Calculated properties

HSE06 gives chalcopyrite BeSnAs2 a calculated min. direct gap of 1.51 eV and a calculated fundamental gap including spin–orbit effects of 1.19 eV.
r2SCAN+rVV10 gives RbGdO2 (rubidium gadolinium oxide) (#166) a shear modulus of 50 GPa and an E of 126 GPa.